First-principles data

K3ZnH5 (I4/mcm) by GGA-PBE → net magnetic moment 0.00 μB per atom